DFT results

Calculations on [Ta(C2O4)3(H2O)2]- in aqueous media (dodecahedral, singlet, ligand bound by 6 carboxyl O; ligand, in any protonation state: oxalate) with B3LYP-D4/C-PCM with 12 explicit outer waters (remark: a species may have a lower form) yield a Ta–O(ligand carboxyl) bond distance (mean) of 2.105 Å, an average Ta–OH₂ bond length of 2.133 Å, a number of H-bonds donated to outer-shell waters of 4 and a number of H-bonds accepted by the solute from the outer waters of 7.